At the CCSD(T)//ωB97X-D3(BJ) level, the gas-phase abstraction pathway from RhH(CO)4 + O to Rh(CO)4 + OH (remark: the same calculation in ωB97M-V missed its lab check on activation energies; a lower saddle may exist; its basis overbinds saddles with such heavy atoms, so the barrier is probably too low) shows an activation enthalpy at 298 K (from separated reactants, triplet path) of -0.9 kJ/mol.
At the r2SCAN-D4//ωB97X-D3(BJ) level, SiCl2F2 + HF → SiClF3 + HCl (gas-phase protonolysis) (remark: the same calculation in ωB97M-V missed its lab check on activation energies) shows an activation enthalpy at 298 K (from separated reactants, singlet path) of 85.7 kJ/mol.
According to PW6B95-D3(BJ)//ωB97X-D3(BJ), the gas-phase reaction B(CH3)3 + SiH3N(CH3)2 → B(CH3)2(N(CH3)2) + SiH3CH3 (remark: not checked against measurements) has an activation enthalpy at 298 K (from separated reactants, singlet path) of 80.5 kJ/mol.
At the r2SCAN-D4//ωB97X-D3(BJ) level, the gas-phase protolysis SiI3OCH3 + HI → SiI4 + CH3OH (remark: the same calculation in ωB97M-V missed its lab check on activation energies) shows an activation enthalpy at 298 K (from separated reactants, singlet path) of 97.3 kJ/mol.
According to r2SCAN-D4//ωB97X-D3(BJ), the gas-phase abstraction Co(tmeda)Cl2 + OH → Co(CH3N(CH3)CH2CHN(CH3)CH3)Cl2 + H2O (tmeda: tetramethylethylenediamine) (remark: the same calculation in ωB97M-V missed its lab check on activation energies; spin-contaminated; part of the path wasn't followed, so the barrier may be higher; a far lower saddle may exist) has an activation enthalpy at 298 K (from separated reactants, triplet path) of -26.3 kJ/mol.
According to r2SCAN-D4//ωB97X-D3(BJ), the exchange reaction W(CH3)6(g) + GeH4(g) → WH(CH3)5(g) + GeH3CH3(g) (remark: not checked against measurements) has an activation enthalpy at 298 K (from separated reactants, singlet path) of 84.5 kJ/mol.
At the ωB97M-V//ωB97X-D3(BJ) level, MoBr4 + CH3OH → Mo(CH3O)Br3 + HBr (gas-phase protonolysis) (remark: this method missed its lab check on activation energies; the saddle lies below the separated products) shows an activation enthalpy at 298 K (from separated reactants, triplet path) of 5.0 kJ/mol.
According to CCSD(T)//ωB97X-D3(BJ), VOCl3 + HI → VOCl2I + HCl (gas-phase protonolysis) (remark: the same calculation in ωB97M-V missed its lab check on activation energies; its basis overbinds saddles with such heavy atoms, so the barrier is probably too low) has an activation enthalpy at 298 K (from separated reactants, singlet path) of 65.5 kJ/mol.
At the ωB97M-V//ωB97X-D3(BJ) level, the gas-phase protolysis Ni(CH2CHCH2)2 + CH3CH2OH → Ni(CH2CHCH2)(CH3CH2O) + CH3CHCH2 (remark: this method missed its lab check on activation energies; the saddle lies below the separated products) shows an activation enthalpy at 298 K (from separated reactants, singlet path) of 46.4 kJ/mol.
At the PBE0-D3(BJ)//ωB97X-D3(BJ) level, Al(CH3)(OH)Cl + H2O → Al(OH)2Cl + CH4 (gas-phase protonolysis) (remark: the same calculation in ωB97M-V missed its lab check on activation energies) shows an activation enthalpy at 298 K (from separated reactants, singlet path) of -14.7 kJ/mol.
At the ωB97M-V//ωB97X-D3(BJ) level, Ti(CH3O)3F + CH3OH → Ti(CH3O)4 + HF (gas-phase protonolysis) (remark: this method missed its lab check on activation energies; the saddle lies below the separated products) shows an activation enthalpy at 298 K (from separated reactants, singlet path) of 17.8 kJ/mol.
At the ωB97M-V//ωB97X-D3(BJ) level, the gas-phase protolysis Hf(N(CH3)2)4 + (CH3)3CNH2 → Hf((CH3)3CNH)(N(CH3)2)3 + HN(CH3)2 (remark: this method missed its lab check on activation energies) shows an activation enthalpy at 298 K (from separated reactants, singlet path) of -0.4 kJ/mol.
At the r2SCAN-D4//ωB97X-D3(BJ) level, the formation of ZrF3 and GeH3F from ZrF4 and GeH3 via gas-phase abstraction (remark: the same calculation in ωB97M-V missed its lab check on activation energies; the saddle lies below the separated products) shows an activation enthalpy at 298 K (from separated reactants, doublet path) of 78.9 kJ/mol.
At the PBE0-D3(BJ)//ωB97X-D3(BJ) level, the gas-phase ligand exchange Sn(CH3)4 + SiH3N(CH3)2 → Sn(N(CH3)2)(CH3)3 + SiH3CH3 (remark: not checked against measurements) shows an activation enthalpy at 298 K (from separated reactants, singlet path) of 158.2 kJ/mol.
According to PBE0-D3(BJ)//ωB97X-D3(BJ), the gas-phase reaction Ru(dmpd)2 + Si(NH2)4 → Ru(dmpd)(NH2) + Si(NH2)3(CH(C(CH2)(CH3))2) (second reactant: a molecular model of an amino group; surface modeled: silicon nitride; dmpd: 2,4-dimethylpentadienyl) (remark: not checked against measurements; the saddle lies below the separated products; another of the model's groups binds in the highest saddle, which may lie too low; a lower saddle may exist) has an activation enthalpy at 298 K (from separated reactants, singlet path) of 176.2 kJ/mol.
According to PW6B95-D3(BJ)//ωB97X-D3(BJ), GaF3 + CH3SH → Ga(CH3S)F2 + HF (gas-phase protonolysis) (remark: the same calculation in ωB97M-V missed its lab check on activation energies; the saddle lies below the separated products) has an activation enthalpy at 298 K (from separated reactants, singlet path) of -43.5 kJ/mol.